Q: What does PBEsol give for Ag2PtCl6 (silver chloroplatinate) (space group Fm-3m) (remark: without LO-TO splitting)?
A: The highest optical phonon frequency at Γ is 379 cm⁻¹.